{"formula": "Rh(CH2CHCHCH2)Cp adsorbed on Rh(211) precovered with 7.9 O per nm²", "case": "in-plane cell area 1.78 nm²", "xc": "rev-vdW-DF2", "shortest bond from adsorbate Rh to surface Rh [Å]": 2.59, "nearest surface Rh distance from adsorbate C [Å]": 2.14, "d_max(C-C) within the adsorbate [Å]": 1.49, "longest intra-adsorbate Rh-C bond length [Å]": 2.33}